First-principles data

r2SCAN+rVV10 run on clean Ru(0001), C atom (bonded to 2 H, N and C; C-N 1.47 Å, C-C 1.53 Å; one of 3 alike) of intact adsorbed Zr(NEtMe)4, at a coverage of 0.63/nm² finished: minimum bond distance r_min(C–H) = 1.09 Å, largest bonded C–H distance = 1.13 Å, height above the topmost non-hydrogen atom of the adsorbate-free surface = 2.6 Å